Computed values

AlAu₃ (Pm3̄m) | r2SCAN | volume 16.8 Å³ per atom
Ta3Mo4 (R3m) | MS2 | volume 16.3 Å³ per atom
WRu₃C₄ (R3m) | mBEEF | volume 11.7 Å³ per atom
BaCu₂B₂ (I4/mmm) | PBEsol | volume 15.7 Å³ per atom